{"compound": "F-43m InAs host with lead incorporated at 1.56% of the indium lattice positions (2.8×10²⁰ cm⁻³)", "system": "ordered doping with neutral centers, lattice parameters constrained to undoped r2SCAN+rVV10 values, excluding spin-orbit coupling", "method": "LAK on r2SCAN geometries", "remark": "not checked against measurements; dopant states pin the Fermi level, so the carrier count is an estimate", "share of the conduction band edge on Pb [%]": 6.5, "spin splitting of the conduction band edge (minority minus majority) [eV]": 0.124}